Calculated properties

near-interface N vacancy in SiO2/GaN(1-100), 0.5 Å into the GaN from interface 1 | DFT-r2SCAN (remark: one site in one model; the defect moves or rebonds away from this site; includes a wider rearrangement of the stack; the same calculation in HSE06 missed its lab check) | trap energy E_T − E_V for the +3/+1 transition, with respect to the GaN valence band 1.10 eV